Calculated properties

- WMoN2 (space group P3m1): DFT-PBE density of states within about 0.2 eV of the Fermi level 0.352 states/eV per atom
- NbWSe4, nanosheet: PBEsol+SOC density of states within about 0.2 eV of the Fermi level 0.652 states/eV per atom
- Hf5Sr (space group P2/m, no. 10), +2.25% axial strain along [010] at fixed cross-section: DFT-PBEsol density of states within about 0.2 eV of the Fermi level 1.233 states/eV per atom, energy relative to the unstrained cell 4.813 meV/atom, uniaxial stress, positive in tension 2.891 GPa
- Ti2NCl (space group P-6m2, no. 187): DFT-PBE density of states within about 0.2 eV of the Fermi level 0.506 states/eV per atom, mean Fermi velocity 2.629 10⁵ m/s
- CuNiTi2 (space group P4/mmm, no. 123): DFT (LDA) density of states within about 0.2 eV of the Fermi level 1.405 states/eV per atom, mean Fermi velocity 2.338 10⁵ m/s
- Zr3CN2 (space group P-3m1, no. 164), -0.75% equibiaxial strain in (11-20): rev-vdW-DF2 density of states within about 0.2 eV of the Fermi level 0.302 states/eV per atom
- MoW (space group Cmme, no. 67), -1% equibiaxial strain in (010): DFT (LDA) density of states within about 0.2 eV of the Fermi level 0.530 states/eV per atom, mean Fermi velocity 7.338 10⁵ m/s
- beta-niobium subnitride: DFT-PBE (remark: doubtful) density of states within about 0.2 eV of the Fermi level 0.401 states/eV per atom
- SnZnSc2 (space group P4/mmm, no. 123), using the Sc2ZnPb cell parameters: DFT-PBE density of states within about 0.2 eV of the Fermi level 0.658 states/eV per atom, mean Fermi velocity 3.199 10⁵ m/s
- CuS (space group P42/mmc), -1.5% uniaxial strain along [110]: DFT-PBEsol density of states within about 0.2 eV of the Fermi level 0.376 states/eV per atom, mean Fermi velocity 6.489 10⁵ m/s, energy relative to the unstrained cell 0.031 meV/atom, uniaxial stress, positive in tension -0.043 GPa
- CaTiAsBr (space group Pmm2): DFT (r2SCAN) density of states within about 0.2 eV of the Fermi level 0.347 states/eV per atom, mean Fermi velocity 4.059 10⁵ m/s, spin polarisation near the Fermi level 88.24 %, largest spin moment on one atom 1.587 μB
- MoCSi (space group I4mm): DFT (LDA) density of states within about 0.2 eV of the Fermi level 0.410 states/eV per atom, mean Fermi velocity 4.728 10⁵ m/s